## α-cristobalite SiO2(101) surface with 4.9 F atoms per nm², C atom (bonded to 2 H, N and C; C-N 1.49 Å, C-C 1.52 Å) of intact adsorbed Hf(NEtMe)4, surface concentration Γ = 0.61 nm⁻²
r²SCAN ΔSCF on r²SCAN+rVV10 geometries results
remark: its lab check passed, but had no case like this
C 1s BE (vs. E_vac of the adsorbate-free surface, one-point calibration to experiment): 291.88 eV